{"formula": "Cd2Sn2BiSb3", "sg": "C2", "xc": "BEEF-vdW", "remark": "doubtful: it includes the strain energy of another functional's geometry", "energy of mixing ΔE_mix (reference states: CdSnBi2 and CdSnSb2, both in space group I-42d) [meV/atom]": 0.696}
{"formula": "orthorhombic cadmium tin bismuth antimonide CdSnBiSb", "sg": "I212121, no. 24", "xc": "BEEF-vdW", "remark": "doubtful: it includes the strain energy of another functional's geometry", "energy of mixing ΔE_mix (reference states: CdSnBi2 and CdSnSb2, both in space group I-42d) [meV/atom]": 1.077}